Simulation summary

## GaPOS₃ (P1)
MACE-MPA-0 (machine-learned potential) results
lowest ω_opt(Γ) (< 0 if imaginary): 72.67 cm^-1

## AuSiAs (R3m), +3% uniaxial strain along [11-20]
r2SCAN meta-GGA results
volume: 23.1 Å³/atom

## ZnNa₄As₂ (R3̄m), -1.6% biaxial strain in the (0001) plane
HSE06 hybrid DFT results
theoretical band gap: 1.18 eV

## Al₃N₂As (P3m1)
AM05 results
electronic DOS in a window of about ±0.2 eV centered on the Fermi energy: 0.197 states/eV per atom

## ordered Hf₀.₅Ti₀.₅Ru (Fm3̄m)
DFT (PBEsol) results
lowest ω_opt(Γ) (< 0 if imaginary): 180.1 cm^-1

## NiCuBa₂Ge₆ (Amm2), at 2 GPa
DFT (PBEsol) results
electronic DOS in a window of about ±0.2 eV centered on the Fermi energy: 0.321 states/eV per atom

## Ni3In (Pm-3m), +2.4% uniaxial strain along [001]
HSE12 results
lowest ω_opt(Γ) (< 0 if imaginary): 151.2 cm^-1

## Sn₂InMgBa (I4̄m2)
SevenNet-0 (machine-learned potential) results
volume: 31.1 Å³/atom

## AlB₂As₃ (I4̄m2), at 7.5 GPa
DFT (PBEsol) results
lowest ω_opt(Γ) (< 0 if imaginary): 87.76 cm^-1

## MgAl2Se4 (I-42m)
GAM results
remark: without LO-TO splitting
highest-frequency Γ mode without LO–TO splitting: 391 cm^-1

## Mg4ZnO5 (I4/mmm)
DFT (PBEsol) results
hole effective mass (harmonic mean over directions): 0.828 m₀
GH: 113.5 GPa
Young's modulus (Voigt–Reuss–Hill average): 277.3 GPa
elastic modulus C11: 328.4 GPa
elastic modulus C12: 63.84 GPa

## BiSbSe₂Te (P2₁/m), at 3 GPa
PET-OMAD-S+D3(BJ) (machine-learned potential) results
volume: 25.9 Å³/atom

## ZrYP₂ (R3̄m)
DFT (PBEsol) results
bulk modulus B0: 118 GPa

## NaIn2GaI4 (P2/m), +0.75% uniaxial strain along [001]
r2SCAN meta-GGA results
strain energy: 0.094 meV/atom
uniaxial normal stress (compression negative): 0.105 GPa

## In2TeN (P4/mmm)
r2SCAN meta-GGA results
remark: doubtful: the cell and its end members may not have kept one structure
InTe–InN mixing energy (Fm3̄m endmembers as reference): 851.6 meV/atom

## Sc₄CSe₃ (Cmmm)
r2SCAN+D3(BJ) results
formation energy from the elements: -1.69 eV per atom